DFT results

| crystal | space group | case | functional | remark | result |
|---|---|---|---|---|---|
| 4H-carborundum | - | vacant silicon site neighboring vanadium on the silicon site, hk configuration on Si sites, total magnetic moment 2 μ_B for q = -1 and 1 μ_B for q = -2 | DD-r2SCAN | the spin is unsure | configuration coordinate displacement ΔQ for the -1/-2 transition 1.21 amu^½ Å; max. atomic displacement, -1/-2 0.10 Å |
| monoclinic hafnium dioxide | P2₁/c | point defect Wᵢ, total magnetization (μB): 1 for q = -1, 0 for q = -2 | HSE06 | - | configuration coordinate displacement ΔQ for the -1/-2 transition 5.84 amu^½ Å; max. atomic displacement, -1/-2 0.33 Å |
| diamond cubic Si | Fd-3m | Au on Si's site next to Ge on Si's site, net spin 2 μB at charge +1 and 3 μB at charge 0 | DD-r2SCAN | the spin is unsure | configuration coordinate displacement ΔQ for the +1/0 transition 1.34 amu^½ Å; max. atomic displacement, +1/0 0.06 Å |
| wurtzite aluminium nitride | P6₃mc | point defect Na_Al, total magnetization (μB): 3 for q = +1, 2 for q = 0 | DD-r2SCAN | the spin is unsure | configuration coordinate displacement ΔQ for the +1/0 transition 1.32 amu^½ Å; max. atomic displacement, +1/0 0.12 Å |
| B4 zinc monoxide | - | point defect Sb_Zn, total magnetization (μB): 1 for q = +2, 0 for q = +1 | HISS | one charge is never the lowest (negative U) | configuration coordinate displacement ΔQ for the +2/+1 transition 4.73 amu^½ Å; max. atomic displacement, +2/+1 0.30 Å |
| zinc-blende gallium monoarsenide | F4̄3m | Hᵢ–O_As pair, spin-polarized, total moment 1 μB at charge state +1 and 0 μB at charge state 0, not the lowest-energy structure but a metastable one at charge state 0 | HISS | one charge is never the lowest (negative U); it has rearranged away from the named sites | configuration coordinate displacement ΔQ for the +1/0 transition 9.76 amu^½ Å; max. atomic displacement, +1/0 0.79 Å |
| alpha-aluminium oxide | R3̄c | point defect Alᵢ, spin-polarized, total moment 0 μB at charge state -1 and 1 μB at charge state -2, not the lowest-energy structure but a metastable one at charge state -1 | r2SCAN | - | configuration coordinate displacement ΔQ for the -1/-2 transition 2.87 amu^½ Å; max. atomic displacement, -1/-2 0.25 Å |
| wurtzite gallium mononitride | P6₃mc | Va_Ga–Cd_Ga pair, spin-polarized, total moment 0 μB at charge state 0 and 1 μB at charge state -1, not the lowest-energy structure but a metastable one at charge state -1 | HISS | the same atoms are lower as another defect | configuration coordinate displacement ΔQ for the 0/-1 transition 2.80 amu^½ Å; max. atomic displacement, 0/-1 0.18 Å |
| chlorine interstitial close to the amorphous HfO₂/amorphous InGaZn₄O₇ interface | - | 3.2 Å into the amorphous InGaZn4O7 from interface 2, bonded to 3 Hf + 1 In + 1 Zn at charge +3, bonded to 2 Zn at charge -1 | HSE06 | one site in one model; the glass itself may hold the carrier; includes a wider rearrangement of the stack; involves a charge at which the stack's own anions bond to each other; not converged with the cell's size; its depth differs with its charge; this method missed its lab check; includes rebonding | configuration coordinate displacement ΔQ for the +3/+2 transition 9.8 amu^½ Å |
| ordered Hf₀.₅Zr₀.₅O₂ | Pc | point defect N_O, Hf2Zr2-coordinated O site (⟨d⟩ 2.19 Å), then after e⁻ capture a Hf2Zr2-coordinated O site (⟨d⟩ 2.19 Å), net magnetization 0 μB at charge +5, 1 μB at charge +4, charge +4 in a metastable form | HSE06 | it has rearranged away from the named sites; one charge is never the lowest (negative U); an unsure charge correction; a lower structure may be missing | configuration coordinate displacement ΔQ for the +5/+4 transition 5.35 amu^½ Å; max. atomic displacement, +5/+4 0.32 Å |
| near-interface Zn_Hf in an a-HfO₂/a-InGa₃Zn₂O₈ stack | - | at a depth of 1.3 Å in amorphous HfO₂ from interface 2, 6-fold coordinated by O | HSE06 | one site in one model; a metastable level; a broken-symmetry spin state; this method missed its lab check | configuration coordinate displacement ΔQ for the +1/0 transition 5.3 amu^½ Å |
| α-quartz silicon(IV) oxide | P3₂21 | Va_O–F_O pair, spin-polarized, total moment 1 μB at charge state +2 and 0 μB at charge state +1, not the lowest-energy structure but a metastable one at charge state +2 | r2SCAN | one charge is never the lowest (negative U); the pair isn't bound at some charges; one charge would lose its carrier to a band | configuration coordinate displacement ΔQ for the +2/+1 transition 3.94 amu^½ Å; max. atomic displacement, +2/+1 0.42 Å |
| zinc-blende ZnS | F4̄3m | point defect Ti_Zn, total magnetization (μB): 0 for q = +2, 1 for q = +1 | HISS | - | configuration coordinate displacement ΔQ for the +2/+1 transition 2.08 amu^½ Å; max. atomic displacement, +2/+1 0.10 Å |
| MgO | Fm-3m | Re on Mg's site, net spin 3 μB at charge +2 and 2 μB at charge +1 | HSE06 | - | configuration coordinate displacement ΔQ for the +2/+1 transition 1.06 amu^½ Å; max. atomic displacement, +2/+1 0.10 Å |
| Hf replacing Si near the interface of (100)-oriented orthorhombic Hf₀.₅Zr₀.₅O₂ on amorphous SiO₂ | - | at a depth of 2.1 Å in amorphous SiO₂ from interface 2, 4-fold coordinated by O | HSE06 | one site in one model; includes a wider rearrangement of the stack; involves a charge at which the stack's own anions bond to each other; not converged with the cell's size; its depth differs with its charge; this method missed its lab check; includes rebonding | configuration coordinate displacement ΔQ for the +4/+2 transition 16.4 amu^½ Å |
| zinc-blende boron nitride | - | point defect Bᵢ, spin-polarized, total moment 0 μB at charge state +1 and 1 μB at charge state 0, not the lowest-energy structure but a metastable one at charge state +1 | HISS | - | configuration coordinate displacement ΔQ for the +1/0 transition 3.49 amu^½ Å; max. atomic displacement, +1/0 0.60 Å |
| monoclinic zirconium oxide | - | point defect Mg_Zr, total magnetization (μB): 1 for q = -1, 0 for q = -2 | DD-r2SCAN | one charge is never the lowest (negative U) | configuration coordinate displacement ΔQ for the -1/-2 transition 2.56 amu^½ Å; max. atomic displacement, -1/-2 0.18 Å |
| β-Si3N4 | P63/m | interstitial Ta, net spin 3 μB at charge +2 and 2 μB at charge +1 | HISS | - | configuration coordinate displacement ΔQ for the +2/+1 transition 0.93 amu^½ Å; max. atomic displacement, +2/+1 0.08 Å |
| interstitial H near the interface of amorphous HfO2 on monolayer WS2 | - | 4.3 Å into the amorphous HfO2 from interface 1, bonded to 1 Hf + 1 O at charge +1, bonded to 2 Hf at charge -1 | HSE06+D3(BJ) | one site in one model; a metastable level; its depth differs with its charge; this method missed its lab check; includes rebonding | configuration coordinate displacement ΔQ for the 0/-1 transition 8.6 amu^½ Å |
| H interstitial near the amorphous HfO₂/monolayer WSe₂ interface | - | 0.3 Å from interface 1 on the monolayer WSe₂ side, q = +1: bonded to 1 O, q = -1: bonded to 1 Hf | HSE06+D3(BJ) | one site in one model; a metastable level; its depth differs with its charge; this method missed its lab check; includes rebonding | configuration coordinate displacement ΔQ for the 0/-1 transition 8.9 amu^½ Å |
| antiferrodistortive strontium titanium oxide | - | point defect Os_Ti, total magnetization (μB): 3 for q = +1, 2 for q = 0 | HISS | depends on the cell's size; may include a distortion of the host itself | configuration coordinate displacement ΔQ for the +1/0 transition 1.43 amu^½ Å; max. atomic displacement, +1/0 0.08 Å |
| zinc-blende Si₀.₅Ge₀.₅ | - | point defect Cu_Si, alloy with ordered site occupancy, spin-only moment 0 μ_B at charge state -1, 1 μ_B at charge state -2 | HSE06 | the spin is unsure | configuration coordinate displacement ΔQ for the -1/-2 transition 1.76 amu^½ Å; max. atomic displacement, -1/-2 0.07 Å |
| cubic indium sesquioxide | - | point defect C_O, total magnetization (μB): 1 for q = +3, 0 for q = +2 | DD-r2SCAN | it has rearranged away from the named sites; a lower state was found; one charge is never the lowest (negative U) | configuration coordinate displacement ΔQ for the +3/+2 transition 6.92 amu^½ Å; max. atomic displacement, +3/+2 0.57 Å |
| N substituting for O near the interface of Al₂O₃ on Al₀.₂₅Ga₀.₇₅N(0001) | - | a-Al₂O₃/Al₀.₂₅Ga₀.₇₅N(0001) Ga-face, interface 1, 2.8 Å into the a-Al₂O₃, site bonded to 4 Al | HSE06 | one site in one model; includes a wider rearrangement of the stack; its depth differs with its charge; this method missed its lab check; includes rebonding | configuration coordinate displacement ΔQ for the +1/-1 transition 13.8 amu^½ Å |
| indium gallium zinc oxide (InGaZnO₄) | P2/m | Fᵢ–Mg_Zn pair, ordered cation arrangement, net magnetization 1 μB (q = 0), 0 μB (q = -1) | r2SCAN | the same atoms are lower as another defect | configuration coordinate displacement ΔQ for the 0/-1 transition 1.31 amu^½ Å; max. atomic displacement, 0/-1 0.13 Å |
| bixbyite yttrium(III) oxide | - | point defect Al_Y, 6-coordinate Y site, mean Y–O bond length 2.28 Å, spin-only moments 1 μB (charge +1) and 0 μB (charge 0) | DD-r2SCAN | - | configuration coordinate displacement ΔQ for the +1/0 transition 2.65 amu^½ Å; max. atomic displacement, +1/0 0.16 Å |
| As on Si's site near the interface of SiO2 on Si(001) (model 3) | - | at a depth of 1.6 Å in amorphous SiO₂ from interface 2, 4-fold coordinated by O | HSE06 | one site in one model; this method missed its lab check; includes rebonding | configuration coordinate displacement ΔQ for the 0/-1 transition 14.8 amu^½ Å |
| Si₃N₄/Si(111) interface with a nearby nitrogen vacancy | - | at a depth of 3.2 Å in amorphous Si₃N₄ from interface 1, 3-fold coordinated by Si | HSE06 | one site in one model; this method missed its lab check; includes rebonding | configuration coordinate displacement ΔQ for the 0/-1 transition 4.4 amu^½ Å |
| O interstitial close to the Si(001)/Si₂N₂O interface | - | Δz = 1.8 Å into Si from interface 2, 2 Si bonded in the 0 state, 2 Si in the -2 state | HSE06 | one site in one model; one charge is only metastable; this method missed its lab check; includes rebonding | configuration coordinate displacement ΔQ for the 0/-1 transition 11.6 amu^½ Å |
| interstitial O near the interface of amorphous HfO2 on amorphous SiO2 | - | 5.3 Å into the amorphous HfO2 from interface 1, bonded to 2 O at charge +2, bonded to 3 Hf at charge -2 | HSE06 | one site in one model; the defect moves or rebonds away from this site; not converged with the cell's size; this method missed its lab check; includes rebonding | configuration coordinate displacement ΔQ for the +2/0 transition 26.3 amu^½ Å |
| In vacancy in the interface region of HfO₂ on In-terminated InAs(001) | - | 3.5 Å into the InAs from interface 2, the lower cation-terminated (001) face of InAs against HfO2, at a site bonded to 4 As | HSE06 | one site in one model; one charge is only metastable; the defect moves or rebonds away from this site; not converged with the cell's size; this method missed its lab check; includes rebonding | configuration coordinate displacement ΔQ for the +1/-1 transition 31.1 amu^½ Å |
| V_Ga near the interface of pseudomorphic Al₀.₅Ga₀.₅N on GaN(0001) | - | Al₀.₅Ga₀.₅N side, 4.1 Å from interface 1, adjacent GaN (0001) with Ga polarity, 4 N bonded site | HSE06 | one site in one model; the defect moves or rebonds away from this site; this method missed its lab check; includes rebonding | configuration coordinate displacement ΔQ for the +3/0 transition 11.3 amu^½ Å |